Calculated properties

We ran PBE0-D3(BJ) on a saddle from the learned potential OrbMol-v2 on the gas-phase formation of Pt(CH3S)F5 and HF from PtF6 and CH3SH by protonolysis (remark: not checked against measurements; DFT didn't confirm this saddle; strong spin-orbit coupling is left out) and found that its triplet-path energy of transition state 1 of 2 relative to the isolated reactants (electronic, no ZPE) is -177.2 kJ mol⁻¹. We ran HSE06 on a substitutional Cd impurity at the In site (Cd_In) in tetragonal InAlP2 [P-4m2, tetragonal] (remark: may be too deep; not checked against measurements) and found that its trap level Et − Ev (0/-) is 0.28 eV and its trap depth Ec − Et (0/-) is 1.99 eV. We ran harmonic transition-state theory on rev-vdW-DF2 on the reaction SiCl4* → SiCl3* + Cl* on Si-terminated Mo3Si(110) precovered with 4.4 Cl per nm² (1.35 nm² cell) (remark: this method missed its lab check on clean surfaces' barriers; any barrier to entering the layer is left out; DFT didn't follow the whole path) and found that its log10 of the reactive sticking probability at 300 °C, assuming no blocking by the layer is -1.8. We ran r²SCAN+rVV10 on (In + Ta)-doped rutile TiO2 (16-f.u. cell, Ti sites substituted with 1 In and 1 Ta) (lowest arrangement found, stress-free, space group Cm, the ideal rutile cell's axes a ≤ b) (remark: not checked against measurements; the rutile cell can't hold a distortion that may lower it; functionals disagree on how polar it is; the cell is polar, so this may be a frozen ferroelectric's response; undoped rutile TiO2 comes out much too soft; includes local shifts around the defects) and found that its P_ion (formal charges) is 4.3 μC/cm2. When an extra Mo atom in amorphous Sc2O3 (charge +6, Fermi level at mid-gap, mean over cells' lowest sites) is calculated with r²SCAN+rVV10 on r²SCAN geometries (remark: not checked against measurements; a learned potential made the glass), the dissolution energy relative to bulk Mo is 0.47 eV and the E_sol (ref. free Mo atom) is -5.51 eV. We ran optB86b-vdW on a stack of α-In2Se3 (fourfold side down), α-In2Se3 (fourfold side up) and α-In2Se3 (fourfold side down) (bottom to top) in AbBcA CaBbC AbBcA stacking (sites lettered from the bottom, anions in capitals) (remark: not checked against measurements; sensitive to the choice of valence shells) and found that its binding energy per interface between layers is 19.29 meV/Å². When a substitutional Sr impurity at the Hf site paired with a substitutional Mg impurity at the Hf site (Sr_Hf–Mg_Hf) in HZO [Pc, monoclinic] (polar orthorhombic phase, Hf and Zr in alternate (001) planes, charge -1, spin 1/2, about C1 symmetry, nucleus: O with 1 O at 1.33 Å, 1 Mg at 2.04 Å, 1 Sr at 2.42 Å and 1 Zr at 2.50 Å, 1.33 Å from the atom with the most spin) is calculated with r²SCAN on HSE06 geometries (remark: this charge is never the stable one; the sign means little, as η is near 1), the eQV_zz/h at the ¹⁷O nucleus is -14.9 MHz. When the gas-phase reaction Mo(thd)3 + NH3 → Mo(NH2)(thd)2 + Hthd (thd: 2,2,6,6-tetramethyl-3,5-heptanedionato) is calculated with PBE0-D3(BJ)//ωB97M-V (remark: not checked against measurements; a lower saddle may have been missed; the barrier from the reactants' complex may be much higher), the enthalpy of activation, ΔH‡, at T = 298 K for a single step, with separated reactants as the zero of enthalpy is 173.5 kJ mol⁻¹. We ran HSE06 ΔSCF on a Ga atom (bonded to 1 O at 1.91 Å and 3 N at 1.93 to 1.94 Å; bonded to the added O; 1.7 Å into the GaN from the interface at the N face (000-1) of GaN) at an N dangling bond (backed by three Ga) with O in place of the N (charge 0; 1.2 Å into the GaN from the interface at the N face (000-1) of GaN) in a stack of Al2O3/GaN(0001) stack (remark: atoms' shifts narrowly missed their lab check; one small model of the interface; the glass has partly ordered) and found that its EB(Ga 2p, with defect) − EB(Ga 2p, same atom without defect) is 0.20 eV. We ran HSE06 on Ga on La's site in rhombohedral LaAlO3 [R-3c] (remark: the carriers may be the host's own; a charge may not be stable) and found that its q_max (stable charge states) is 2 e. We ran PBEsol on r²SCAN geometries on interstitial Ru in amorphous TiSi2O6 (charge +2, Fermi level at mid-gap, mean over cells' lowest sites) (remark: not checked against measurements; a learned potential made the glass) and found that its dissolution energy relative to bulk Ru is 2.72 eV and its E_sol (ref. free Ru atom) is -5.04 eV. When the elementary step Ta(CH3)3Cl2* → Ta(CH2)(CH3)2Cl2* + H* on the Al termination of Al3Ta(110) at 17.9 nm⁻² Ta precoverage (1.4 nm² cell) is calculated with rev-vdW-DF2 (remark: this method missed its lab check on clean surfaces' barriers; it may split as it lands), the transition-state energy relative to the adsorbed reactant is 0.26 eV. We ran r2SCAN on a Li interstitial defect paired with a substitutional Na impurity at the Zn site (Li_i–Na_Zn) in zinc oxide (charge 0, Cs symmetry, local vibrational mode: the highest of 2) (remark: its lab check passed, but had no case like this; the structure may be metastable in r2SCAN) and found that its harmonic frequency shift on replacing the defect's ⁷Li with ⁶Li is 35.4 1/cm. When CO on the Al-terminated (100) surface of NiAl is calculated with RPBE//rev-vdW-DF2 (remark: the same calculation in rev-vdW-DF2 missed its lab check on binding energies), the G_ads (harmonic), 10 Pa, 200 °C is 0.13 eV, the G_ads (harmonic), 10 Pa, 300 °C is 0.39 eV and the G_ads (harmonic), 10 Pa, 400 °C is 0.65 eV. When SiH2Cl2 adsorbed on AlN(10-10), with one OH on each top Al and one H on each top N (coverage 1.08 per nm², intact) is calculated with r²SCAN+rVV10 (remark: the surface is metastable, as it has a lower form), the net atoms-in-molecules (Bader) charge on the adsorbate is 0.02 e and the E_vac(after adsorption) − E_vac(before adsorption) is 0.83 eV. We ran PBEsol on HSE06 geometries on Y on Hf's site next to interstitial H in HfSiO4 [I41/amd] (charge +1, spin 1/2, about C1 symmetry, nucleus: O with 1 Si at 1.60 Å and 2 Hf at 2.12 to 2.26 Å, 2.63 Å from the atom with the most spin) and found that its ¹⁷O isotropic hyperfine coupling constant is -1.24 MHz, its ¹⁷O dipolar hyperfine coupling T (A∥ = a_iso + 2T) is -8.62 MHz and its atomic spin population (Voronoi partitioning) is 0.053 electrons.